crystal, space group, case, method, remark, result, observed
ordered Hf0.25Zr0.75S2, R-3m, -, MACE-MPA-0 (machine-learned potential), -, stiffness matrix element C44 28.54 GPa; polycrystalline Poisson's ratio ν (Hill average) 0.217; vL (polycrystal) 5.518 km s⁻¹; polycrystalline transverse sound velocity 3.316 km s⁻¹; ΘD (elastic) 413.2 K, -
NiSe (nickel selenide), F-43m, -, PBEsol, -, stiffness matrix element C44 14.81 GPa; polycrystalline Poisson's ratio ν (Hill average) 0.448; vL (polycrystal) 4.333 km s⁻¹; polycrystalline transverse sound velocity 1.333 km s⁻¹; ΘD (elastic) 172.3 K, -
ordered In0.5Al0.5As0.5Sb0.5, P3m1, on the lattice of InAlPSb, PBEsol, -, stiffness matrix element C44 19.67 GPa; polycrystalline Poisson's ratio ν (Hill average) 0.333; vL (polycrystal) 4.473 km s⁻¹; polycrystalline transverse sound velocity 2.239 km s⁻¹; ΘD (elastic) 248.6 K, -
GaSSeTl, R3m, -, PBE, -, stiffness matrix element C44 22.20 GPa; polycrystalline Poisson's ratio ν (Hill average) 0.306; vL (polycrystal) 3.343 km s⁻¹; polycrystalline transverse sound velocity 1.767 km s⁻¹; ΘD (elastic) 203.4 K, -
ordered GeS1.75Se0.25, R3m, -, PET-OMAD-S (machine-learned potential), -, stiffness matrix element C44 32.10 GPa, -
NaMnP, P4/nmm, -, MACE-MPA-0 (machine-learned potential), -, stiffness matrix element C44 29.21 GPa; polycrystalline Poisson's ratio ν (Hill average) 0.194; vL (polycrystal) 4.678 km s⁻¹; polycrystalline transverse sound velocity 2.881 km s⁻¹; ΘD (elastic) 367.5 K, -
Co6Ge5SiTi, P6mm, -, MACE-MPA-0 (machine-learned potential), -, stiffness matrix element C44 79.67 GPa; polycrystalline Poisson's ratio ν (Hill average) 0.293; vL (polycrystal) 6.316 km s⁻¹; polycrystalline transverse sound velocity 3.414 km s⁻¹; ΘD (elastic) 483.3 K, -
ordered In0.5Ga0.5Sb, P3m1, -, PBEsol, -, stiffness matrix element C44 19.46 GPa; polycrystalline Poisson's ratio ν (Hill average) 0.283; Vickers hardness HV from an empirical formula 3.518 GPa; vL (polycrystal) 3.696 km s⁻¹; polycrystalline transverse sound velocity 2.034 km s⁻¹; ΘD (elastic) 213.6 K, -
La2LuO6Sc, P-6m2, -, SevenNet-l3i5 (machine-learned potential), -, stiffness matrix element C44 68.43 GPa; polycrystalline Poisson's ratio ν (Hill average) 0.309; vL (polycrystal) 5.727 km s⁻¹; polycrystalline transverse sound velocity 3.009 km s⁻¹; ΘD (elastic) 399.7 K, -
rutile titanium dioxide, P4_2/mnm, -, PET-MAD-S 1.6 (machine-learned potential), -, stiffness matrix element C44 122.2 GPa; polycrystalline Poisson's ratio ν (Hill average) 0.269, "C44 = 120 GPa (rutile, single crystal), Poisson's ratio = 0.27 (rutile, isotropic average)"
GdPtSn2, P4/mmm, -, MACE-MPA-0 (machine-learned potential), -, stiffness matrix element C44 41.83 GPa; polycrystalline Poisson's ratio ν (Hill average) 0.332; vL (polycrystal) 3.372 km s⁻¹; polycrystalline transverse sound velocity 1.692 km s⁻¹; ΘD (elastic) 199.8 K, -
stannite-type copper zinc germanium sulfide, -, -, PET-MAD-S 1.6 (machine-learned potential), -, stiffness matrix element C44 46.56 GPa, -
ordered PbGe2.5Si2.5, P3m1, -, MACE-MPA-0 (machine-learned potential), -, stiffness matrix element C44 22.29 GPa, -
MoSSe, P6_3mc, -, MACE-MPA-0+D3(BJ) (machine-learned potential), -, stiffness matrix element C44 12.43 GPa; polycrystalline Poisson's ratio ν (Hill average) 0.264, -
AsInNi2O6, R3, -, CHGNet 0.3.0 (machine-learned potential), -, stiffness matrix element C44 48.04 GPa; polycrystalline Poisson's ratio ν (Hill average) 0.335; vL (polycrystal) 5.639 km s⁻¹; polycrystalline transverse sound velocity 2.810 km s⁻¹; ΘD (elastic) 425.5 K, -
Co2TaTi, P4/mmm, -, EAM (force field), -, stiffness matrix element C44 106.9 GPa; polycrystalline Poisson's ratio ν (Hill average) 0.359; vL (polycrystal) 4.472 km s⁻¹; polycrystalline transverse sound velocity 2.099 km s⁻¹; ΘD (elastic) 291.7 K, -
CoNiSb2Si2, R3m, -, MACE-MPA-0 (machine-learned potential), -, stiffness matrix element C44 40.70 GPa, -
LiTaO3 (lithium tantalate), R-3c, -, SevenNet-0 (machine-learned potential), -, stiffness matrix element C44 98.04 GPa, -
AlSc2Zn, P4/mmm, -, SevenNet-l3i5 (machine-learned potential), -, stiffness matrix element C44 43.86 GPa; polycrystalline Poisson's ratio ν (Hill average) 0.361; vL (polycrystal) 5.344 km s⁻¹; polycrystalline transverse sound velocity 2.495 km s⁻¹; ΘD (elastic) 314.0 K, -
Ni4Rh, R-3m, -, PET-OMat-S (machine-learned potential), -, stiffness matrix element C44 91.75 GPa, -
ordered W0.5Mo0.5O2, P-42_1m, -, MACE-MPA-0 (machine-learned potential), doubtful: it relaxed to a cell whose proportions differ from the given one's by over 8%, stiffness matrix element C44 66.08 GPa; polycrystalline Poisson's ratio ν (Hill average) 0.351; vL (polycrystal) 6.271 km s⁻¹; polycrystalline transverse sound velocity 3.002 km s⁻¹; ΘD (elastic) 432.5 K, -
Sn2GeSiO8, I-4, -, MACE-MPA-0 (machine-learned potential), -, stiffness matrix element C44 27.34 GPa; polycrystalline Poisson's ratio ν (Hill average) 0.382; vL (polycrystal) 6.431 km s⁻¹; polycrystalline transverse sound velocity 2.807 km s⁻¹; ΘD (elastic) 432.2 K, -
As7Ga5In2, R3m, -, PET-OMAD-S (machine-learned potential), -, stiffness matrix element C44 27.54 GPa, -
As2Ga3Sb, I-4m2, -, PBE, -, stiffness matrix element C44 43.47 GPa; polycrystalline Poisson's ratio ν (Hill average) 0.234; Vickers hardness HV from an empirical formula 5.288 GPa; vL (polycrystal) 4.417 km s⁻¹; polycrystalline transverse sound velocity 2.603 km s⁻¹; ΘD (elastic) 290.9 K, -
C3Ge2Si3Sn2, R3m, -, MACE-MPA-0 (machine-learned potential), -, stiffness matrix element C44 7.43 GPa, -
ordered InAs0.5Sb0.5, P-4m2, -, PET-OMat-S (machine-learned potential), -, stiffness matrix element C44 28.21 GPa; polycrystalline Poisson's ratio ν (Hill average) 0.288; Vickers hardness HV from an empirical formula 3.183 GPa; vL (polycrystal) 3.631 km s⁻¹; polycrystalline transverse sound velocity 1.983 km s⁻¹; ΘD (elastic) 205.2 K, -
As2HfMg, R-3m, -, PET-OMAD-S (machine-learned potential), -, stiffness matrix element C44 43.49 GPa; polycrystalline Poisson's ratio ν (Hill average) 0.277; vL (polycrystal) 4.277 km s⁻¹; polycrystalline transverse sound velocity 2.375 km s⁻¹; ΘD (elastic) 289.6 K, -
MnNiPt, P3m1, -, MACE-MPA-0 (machine-learned potential), not the ground state, stiffness matrix element C44 75.01 GPa; polycrystalline Poisson's ratio ν (Hill average) 0.313; vL (polycrystal) 4.372 km s⁻¹; polycrystalline transverse sound velocity 2.281 km s⁻¹; ΘD (elastic) 317.0 K, -
BGaInSb3, P3m1, -, PET-OMAD-S (machine-learned potential), -, stiffness matrix element C44 7.44 GPa, -
ordered Ga0.8Al0.2Sb, I-4m2, -, MACE-MPA-0+D3(BJ) (machine-learned potential), -, stiffness matrix element C44 37.36 GPa; polycrystalline Poisson's ratio ν (Hill average) 0.300; Vickers hardness HV from an empirical formula 3.894 GPa; vL (polycrystal) 4.130 km s⁻¹; polycrystalline transverse sound velocity 2.209 km s⁻¹; ΘD (elastic) 239.8 K, -
LiMgP, P-62m, -, PET-OMat-S (machine-learned potential), -, stiffness matrix element C44 34.43 GPa, -
ordered GaP0.5As0.25Sb0.25, R3m, -, PBE, -, stiffness matrix element C44 35.01 GPa; polycrystalline Poisson's ratio ν (Hill average) 0.247; Vickers hardness HV from an empirical formula 5.592 GPa; vL (polycrystal) 4.845 km s⁻¹; polycrystalline transverse sound velocity 2.808 km s⁻¹; ΘD (elastic) 322.8 K, -